| formula | space group | case | method | result |
|---|---|---|---|---|
| PdCu2Zn | I-4m2 | - | r²SCAN | enthalpy of formation -0.25 eV atom⁻¹ |
| BaMg3Zn | P21/m, monoclinic | - | r²SCAN | average Bader volume per Ba atom 31.3 Å³; average Bader volume per Mg atom 21.7 Å³; average Bader volume per Zn atom 44.8 Å³ |
| Hf4NiRh | I422, tetragonal | - | r²SCAN | DOS at EF 1.32 per eV per atom |
| RbRh(SO4)2 | C2/m, monoclinic | - | r²SCAN | electron DOS effective mass 7.5 m₀; effective DOS Nc (T = 300 K) 5.1e+20 cm⁻³; gap to the next-higher conduction band 0.40 eV; mh* 3.5 m₀; mdh* 10 m₀; valence-band effective DOS at room temperature 8.2e+20 cm⁻³ |
| CaNiSn | C2/m | 119Sn Mössbauer spectrum | r²SCAN | tin isomer shift referenced to SnO2 or CaSnO3 1.86 mm/s; tin quadrupole splitting Δ 1.75 mm/s; principal EFG component Vzz at the Sn site 18.4 ×10²¹ V/m²; electric field gradient asymmetry η at the tin nucleus 0.99 |
| K4Zr5O12 | P-3m1, trigonal | - | r²SCAN | average electron effective mass 1.90 m₀ |
| Cs2RbTlF4 | P2/m | - | r²SCAN | shortest Tl–F bond length 2.82 angstrom; shortest Rb–F bond length 2.83 angstrom; shortest Cs–F bond length 2.97 angstrom |
| antiperovskite Sc3InC | - | - | r²SCAN | Sc 3d PDOS per atom integrated over occupied states 1.7; barycentre of the filled part of the Sc 3d band referenced to the Fermi energy -1.87 eV; In 5s PDOS per atom integrated over occupied states 1.2; barycentre of the filled part of the In 5s band referenced to the Fermi energy -5.70 eV; In 5p PDOS per atom integrated over occupied states 2.9; barycentre of the filled part of the In 5p band referenced to the Fermi energy -1.51 eV |
| SrSiTeO6 | P-31c, trigonal | - | r²SCAN | shortest Si–O bond length 1.80 angstrom; shortest Te–O bond length 1.93 angstrom; shortest Sr–O bond length 2.53 angstrom |
| weberite-type Ag2MgGaF7 | - | - | r2SCAN shifted to the HSE06 gap | direct absorption edge (α = 1 μm⁻¹) 4.83 eV; theoretical onset energy in excess of the band gap Eg 1.02 eV; direct absorption edge (α = 10 μm⁻¹) 7.17 eV; absorption coefficient at 589 nm from direct transitions 0.00 per μm; ideal PCE at 0.5 μm absorber thickness (direct transitions only) 0.0 % |
| CoPdPt3 | C2/m | - | r²SCAN | Pd quadrupolar coupling magnitude 34.6 MHz; highest-frequency Pd NQR line 9.50 MHz |
| C12H8Br2CoN4 | Pnnm | - | r2SCAN+rVV10 | principal EFG component Vzz at the Co site 10.9 ×10²¹ V/m²; electric field gradient asymmetry η at the cobalt nucleus 0.93; Co quadrupolar coupling magnitude 110 MHz; highest-frequency Co NQR line 21.5 MHz; principal EFG component Vzz at the Br site -15.8 ×10²¹ V/m²; electric field gradient asymmetry η at the bromine nucleus 0.15 |